Calculated properties

The 24 Zn atoms in amorphous InGaZnO₄ (no defects, quench #2) was studied in r2SCAN meta-GGA (remark: not checked against measurements; a learned potential made the glass), where its standard deviation of the initial-state Zn 1s core-level shift across atoms equals 0.33 eV, its minimum initial-state ΔBE(Zn 1s) referenced to the average BE equals -0.71 eV and its maximum initial-state Zn 1s binding-energy shift relative to the mean over these atoms equals 0.55 eV. Within transition-state theory on rev-vdW-DF2//r2SCAN+rVV10, the reaction O-Mo(NtBu)2(NMe2)* + NH3 → O-Mo(NtBu)2(NH2)* + HNMe2 (co-reactant's ligand exchange; following O-H* + Mo(NtBu)2(NMe2)2 → O-Mo(NtBu)2(NMe2)* + HNMe2; the grafted Mo is bonded to one O of the surface) on α-cristobalite SiO2(101) with 4.9 single silanols per nm² (1.63 nm² cell) (remark: r2SCAN+rVV10 missed its lab check on barriers; a higher saddle may lie on the way; a lower path may exist) is found to have a log10 of the gas-surface reaction rate in s⁻¹ per free site at a reactant gas pressure of 1 Torr and 100 °C of -4.7, a log10 of the gas-surface reaction rate in s⁻¹ per free site at a reactant gas pressure of 1 Torr and 200 °C of -3.3, a log10 of the gas-surface reaction rate in s⁻¹ per free site at a reactant gas pressure of 1 Torr and 300 °C of -2.4, a log10 of the gas-surface reaction rate in s⁻¹ per free site at a reactant gas pressure of 1 Torr and 400 °C of -1.7, a log10 of the surface reaction rate constant in s⁻¹, starting from the adsorbed state, at 100 °C of -2.0 and a log10 of the surface reaction rate constant in s⁻¹, starting from the adsorbed state, at 200 °C of 0.9. The reaction Mo(CO)6 → Mo(CO)5* + CO* at a full inhibitor layer of 1,2,4-triazole (bound by triazole → C2H3N3*; 2.6 per nm²) on clean molybdenum (110) surface (1.54 nm² periodic slab, gas held at 10 Pa) was studied in transition-state theory on rev-vdW-DF2//r2SCAN+rVV10 (remark: not checked against measurements; from a constrained structure, not a true saddle; the inhibitors move aside, over an unknown barrier; the top may be a constrained point on the way into the layer; with estimated vibrations), where its activation energy for reaction out of the adsorbed state from the Arrhenius equation at 250 °C equals 0.17 eV, its lg(k/s⁻¹) for the reaction starting from the adsorbed state, 250 °C equals 9.2 and its log10 of the reactive sticking coefficient at 250 °C equals -3.7. Isopropoxodimethylaluminium adsorbed on a full inhibitor layer of acetic acid (bound by AcOH → C2H3O2* + ½ H2; 7.6 per nm²) on clean ruthenium (0001) surface (1.57 nm² periodic slab, gas held at 10 Pa) was studied in transition-state theory on r2SCAN+rVV10 (remark: not checked against measurements; the inhibitors move aside, over an unknown barrier; with estimated vibrations), where its base-10 logarithm of the equilibrium fractional coverage of the intact adsorbate at 250 °C, without reactions equals -4.8.